| compound | method | remark | thermochemical threshold energy at 0 K [eV] |
|---|---|---|---|
| gas-phase electron-impact dissociative ionization CuH + e⁻ → H⁺ + Cu + 2e⁻ | CCSD(T)//ωB97X-D3(BJ) | not checked against measurements | 16.34 |
| the gas-phase dissociative electron attachment e⁻ + MoI → Mo⁻ + I | PBE0-D3(BJ)//ωB97X-D3(BJ) | not checked against measurements; includes a large, rough spin-orbit shift | 2.25 |
| dissociative attachment of an electron to an isolated B(SiH3) molecule yielding SiH3⁻ and atomic B | r2SCAN-D4//ωB97X-D3(BJ) | not checked against measurements; a structure keeps a stray imaginary mode | 1.23 |
| gas-phase dissociative electron attachment e⁻ + In(NEtMe)2 → In(NEtMe) + NEtMe⁻ | PBE0-D3(BJ)//ωB97X-D3(BJ) | not checked against measurements | 0.11 |
| gas-phase ion-pair formation e⁻ + InMe3(OH2) → InMe2(OH2)⁺ + CH3⁻ + e⁻ | r2SCAN-D4//ωB97X-D3(BJ) | not checked against measurements | 7.87 |
| gas-phase dissociative ionization e⁻ + ZnHMe → ZnMe + H⁺ + 2 e⁻ | B2GP-PLYP-D3(BJ)//ωB97X-D3(BJ) | not checked against measurements | 16.85 |
| dissociative electron attachment to gas-phase MoFCl4 yielding Cl⁻ and MoFCl3 | CCSD(T)//ωB97X-D3(BJ) | not checked against measurements; some of this molecule's thresholds have a large triples correction | -1.44 |
| gas-phase dissociative electron attachment e⁻ + PMe2(NEt2) → PMe(NEt2) + CH3⁻ | PBE0-D3(BJ)//ωB97X-D3(BJ) | not checked against measurements | 2.92 |
| gas-phase ion-pair formation e⁻ + TiCl3(StBu) → TiCl3⁻ + StBu⁺ (rearranged) + e⁻ | PBE0-D3(BJ)//ωB97X-D3(BJ) | not checked against measurements | 6.97 |
| the gas-phase dissociative electron attachment e⁻ + GaMe2(OAc) → GaMe2⁻ + OAc | ωB97M-V//ωB97X-D3(BJ) | not checked against measurements | 4.09 |
| appearance of O⁺ from gaseous TeO2F2 under electron impact (co-products: TeOF2 + 2 e⁻) | r2SCAN-D4//ωB97X-D3(BJ) | not checked against measurements | 15.66 |
| the gas-phase dissociative electron attachment e⁻ + GeH2(OMe) → GeH(OMe)⁻ + H | CCSD(T)//ωB97X-D3(BJ) | not checked against measurements | 1.15 |
| gas-phase ion-pair dissociation e⁻ + MoO2ClBr → MoO2Br⁺ + Cl⁻ + e⁻ | r2SCAN-D4//ωB97X-D3(BJ) | not checked against measurements | 9.89 |
| gas-phase EI fragmentation WF4 + e⁻ → [WF3]⁺ + F + 2e⁻ | ωB97M-V//ωB97X-D3(BJ) | not checked against measurements; a ground state's spin is unsure; spin-contaminated | 13.88 |
| the gas-phase dissociative electron attachment e⁻ + CoCl2(OMe2) → CoCl(OMe2) + Cl⁻ | B2GP-PLYP-D3(BJ)//ωB97X-D3(BJ) | not checked against measurements; spin-contaminated | 0.16 |
| gas-phase EI fragmentation S(O)H + e⁻ → [SO]⁺ + H + 2e⁻ | ωB97M-V//ωB97X-D3(BJ) | not checked against measurements | 12.80 |